DFT results

barium calcium iron nitride (BaCaFeN$_{2}$) [C2/m] / r2SCAN / elastic constant C$_{11}$: 126 GPa / elastic constant C$_{12}$: 33.2 GPa / elastic constant C$_{13}$: 26.7 GPa / elastic constant C$_{22}$: 111 GPa / elastic constant C$_{23}$: 51.9 GPa / elastic constant C$_{33}$: 71.3 GPa
strontium vanadium fluoride (Sr$_{2}$VF$_{7}$) [P2$_{1}$/c] / r²SCAN+U / elastic constant C$_{44}$: 43.3 GPa / elastic constant C$_{55}$: 45.8 GPa / elastic constant C$_{66}$: 45.6 GPa / elastic constant C$_{15}$: -2.0 GPa / elastic constant C$_{25}$: -1.0 GPa / elastic constant C$_{35}$: 2.5 GPa
Al$_{2}$CaSe$_{2}$S$_{2}$ [Cccm] / r2SCAN / elastic constant C$_{44}$: 8.2 GPa / elastic constant C$_{55}$: 26.8 GPa / elastic constant C$_{66}$: 25.6 GPa
ZrMn$_{3}$ intermetallic [R$\bar{3}$m] / r2SCAN / elastic constant C$_{11}$: 176 GPa / elastic constant C$_{12}$: 24.9 GPa / elastic constant C$_{13}$: 34.5 GPa / elastic constant C$_{33}$: 181 GPa / elastic constant C$_{44}$: 63.2 GPa / elastic constant C$_{14}$: 2.7 GPa
CaSnO$_{3}$ (calcium stannate) [P2$_{1}$/c] / r2SCAN / elastic constant C$_{44}$: 38.9 GPa / elastic constant C$_{55}$: 77.1 GPa / elastic constant C$_{66}$: 62.5 GPa / elastic constant C$_{15}$: -9.9 GPa / elastic constant C$_{25}$: -33.1 GPa / elastic constant C$_{35}$: -13.3 GPa
Ca$_{2}$PtZn$_{2}$ intermetallic [C2/m] / r2SCAN / elastic constant C$_{46}$: 2.2 GPa
Zr$_{7}$O$_{8}$N$_{4}$ [P$\bar{1}$] / r2SCAN / elastic constant C$_{45}$: -17.5 GPa / elastic constant C$_{46}$: 2.9 GPa / elastic constant C$_{56}$: 1.8 GPa
DyPtIn intermetallic [P$\bar{6}$2m] / r2SCAN / elastic constant C$_{11}$: 160 GPa / elastic constant C$_{12}$: 94.9 GPa / elastic constant C$_{13}$: 96.5 GPa / elastic constant C$_{33}$: 122 GPa / elastic constant C$_{44}$: 51.9 GPa
ZrNiBi [F-43m] / r2SCAN / elastic constant C$_{11}$: 202 GPa / elastic constant C$_{12}$: 71.4 GPa / elastic constant C$_{44}$: 33.2 GPa
Ta$_{3}$W$_{5}$ intermetallic [P4/mmm] / r2SCAN / elastic constant C$_{11}$: 457 GPa / elastic constant C$_{12}$: 184 GPa / elastic constant C$_{13}$: 185 GPa / elastic constant C$_{33}$: 436 GPa / elastic constant C$_{44}$: 102 GPa / elastic constant C$_{66}$: 102 GPa
RbVP$_{2}$O$_{7}$ (rubidium vanadium(III) diphosphate) [P2$_{1}$/c] / r²SCAN+U / elastic constant C$_{44}$: 30.2 GPa / elastic constant C$_{55}$: 37.0 GPa / elastic constant C$_{66}$: 67.3 GPa / elastic constant C$_{15}$: 0.8 GPa / elastic constant C$_{25}$: 6.8 GPa / elastic constant C$_{35}$: -1.6 GPa
cesium potassium molybdenum oxide (CsKMo$_{3}$O$_{10}$) [P$\bar{1}$] / r2SCAN / elastic constant C$_{44}$: 7.1 GPa / elastic constant C$_{55}$: 14.2 GPa / elastic constant C$_{66}$: 17.8 GPa / elastic constant C$_{14}$: -2.2 GPa / elastic constant C$_{15}$: -1.4 GPa / elastic constant C$_{16}$: 6.5 GPa